First-principles data

W2Mo2Si7Ge in I4mm / hybrid DFT (HSE06) / formation energy -0.40 eV/atom
scheelite SrWO4 / TM / formation energy -2.69 eV/atom; vs observed: formation enthalpy -398.3 kcal/mol (298 K)
monoclinic K1 O2 Sb1 in C2/c, monoclinic / MACE-MPA-0 (machine-learned potential) / formation energy -1.68 eV/atom
W2Mo2SSe7 in P3m1 / DFT-LDA (remark: doubtful: it includes the strain energy of another functional's geometry) / formation energy -0.66 eV/atom
rhombohedral Ge2 Pb5 Sn1 in R3m, rhombohedral / DFT (r2SCAN) / formation energy 0.19 eV/atom
Ag3NbSe2Te2 in Cmm2 / SOGGA (remark: doubtful: it includes the strain energy of another functional's geometry) / formation energy -0.25 eV/atom
Rb2SeSO5 in P1 / DFT (r2SCAN) / formation energy -1.49 eV/atom
trigonal As3 B2 Ga4 Sb3 in P3m1, trigonal / PET-OMat-S+D3(BJ) (machine-learned potential) / formation energy 0.22 eV/atom